First-principles data

Y5Ge2Sb2 in Cmce, no. 64 (NSP calculation) was studied in r²SCAN, where its heat of formation equals -1.15 eV atom⁻¹.
Within GGA-PBEsol, Ag2Sr in Imma, no. 74 is found to have a G of 20 GPa and an E-modulus of 53 GPa.
ZrSiS in P4/nmm, no. 129 was studied in r²SCAN, where its heat of formation equals -1.36 eV atom⁻¹.
The (001) face of BaLiSb in P4/nmm, no. 129 was studied in r²SCAN, where its valence band maximum below the vacuum level equals 2.31 eV.
triclinic NbS3 was studied in r²SCAN, where its ion-clamped dielectric constant (r²SCAN) equals 9.46.
Ga2GeSe in I-42d was studied in QSGW with the vertex, where its vertex-corrected QSGW band gap equals 1.37 eV and its minimum direct band gap from QSGW with vertex corrections equals 1.37 eV.
Within r²SCAN, Ru7Co in P-6m2, no. 187 is found to have a V/N of 13.2 Å³/atom.
Within r2SCAN+rVV10, β-ZrNCl is found to have a G of 27 GPa and an E-modulus of 69 GPa.